Ga2GeTe (I-42d) (carriers: electrons) was studied in HSE06 hybrid DFT, where its min[E_CB2(k) − E_CB1(k)] for k near the CBM (HSE06, up to 5 eV) equals 0.47 eV.
SrCrO4 (P21/c) was studied in HSE06 hybrid DFT, where its min[E_CB2(k) − E_CB1(k)] for k near the CBM (HSE06, up to 5 eV) equals 0.00 eV.
Within HSE06 hybrid DFT, BaMg2O3 (Immm) is found to have a min[E_CB2(k) − E_CB1(k)] for k near the CBM (HSE06, up to 5 eV) of 2.21 eV.
Within HSE06 hybrid DFT, Ba3Hf2O7 (I4/mmm) is found to have a min[E_CB2(k) − E_CB1(k)] for k near the CBM (HSE06, up to 5 eV) of 0.03 eV.